DFT results

With r2SCAN meta-GGA, we obtain for HfZrN$_{2}$S in P3m1, No. 156 a computed band gap of 1.0 eV.

Calculations on HgAs2O6 in P-31m with DD-r²SCANH with spin-orbit coupling yield a DD-r²SCANH direct–fundamental gap difference E$_{g}$,dir − E$_{g}$ of 0.88 eV.

Calculations on K$_{2}$TlTaS$_{4}$ in P-42$_{1}$c, No. 114 (without spin polarization) with r²SCAN+rVV10 yield a volume of 28 A^3/atom.

Calculations on Li2LaInTe4 in I-42m with r²SCAN+rVV10 yield a formation energy from the elements of -1.1 eV/atom.

Calculations on SeO$_{2}$ (selenium dioxide) in P2$_{1}$2$_{1}$2$_{1}$, No. 19 with the Bethe-Salpeter equation (on r²SCAN's bands) yield a lowest singlet exciton binding energy from the Bethe–Salpeter equation of 1.210 eV, a first bright exciton energy above S$_{1}$ of 16 meV, an energy of the first non-dark singlet exciton relative to the lowest singlet of 16 meV, a total oscillator strength of the first bright excitonic transition of 2.16 per nm³, a polarization-maximized oscillator strength of the lowest bright excitonic transition of 6.5 per nm³ and an energy of the lowest singlet exciton relative to the lowest triplet of 417.2 meV.

With r²SCAN+D4, we obtain for BiOBr2 in C2/m a volume of 24 A^3/atom.

With r²SCAN+rVV10, we obtain for beta-indium sulfide a lowest optical phonon frequency of 39 1/cm and a maximum zone-center phonon frequency with LO-TO splitting of 372 1/cm.

Calculations on YPt2Al2 in I4/mmm with r2SCAN meta-GGA yield a formation energy from the elements of -1.2 eV/atom.

Calculations on LaScS$_{3}$ in Cmcm, No. 63 with r2SCAN meta-GGA yield a formation energy from the elements of -2.4 eV/atom.

Calculations on TlYTe$_{2}$ in R-3m, No. 166 with r²SCAN+rVV10 yield a lowest optical phonon frequency of 46 1/cm and a maximum zone-center phonon frequency with LO-TO splitting of 195 1/cm.

Calculations on ReTcZn in P-3m1, No. 164 with a learned potential, which relaxed it where DFT didn't yield a volume from machine-learning force field relaxation without DFT refinement of 14.43 A^3/atom, a ΔE$_{f}$ (MLIP-only relaxation) of -0.012 eV/atom and an energy above the convex hull after relaxation with a machine-learned potential alone of 38 meV atom⁻¹.

Calculations on a (100)-oriented surface of ZnTe (zinc telluride) with r2SCAN meta-GGA yield a surface energy γ of 0.5 J/m^2. Measurements on ZnTe (F-43m) find a surface energy of 0.56 J/m² ((110) face, fracture energy, fracture experiments).

With DFT (PBEsol), we obtain for KCa$_{2}$Cu$_{2}$ in P-6m2, No. 187 a magnetization M of 0.0 Bohr magnetons per atom.

With r2SCAN meta-GGA, we obtain for LaNi$_{2}$ZnAl$_{4}$ in Immm, No. 71 an electrical resistivity at 300 K of 15 micro-ohm cm.

With r²SCAN+rVV10, we obtain for LiAgBr$_{2}$ in P-4m2, No. 115 a dn_avg/dP of 18.62 10⁻³ per GPa, a max. stress optical coefficient (SOC) of 96.7 per TPa, a maximum acousto-optic figure of merit M$_{2}$ for longitudinal waves of 22.23 10⁻¹⁵ s³/kg and a largest Brillouin scattering figure of merit n⁷p²/ρv of 433.3 10⁻⁹ m² s/kg.

Calculations on ScRu2Si2 in Pbcm with r2SCAN meta-GGA yield a maximum local moment m$_{max}$ of 0.66 μ_B, a saturation magnetization of 0.00 T, an unsigned degree of spin polarisation at E$_{F}$ of 0.0 % and a min(E$_{non}$-FM) − E$_{FM}$ of -10 meV per magnetic atom.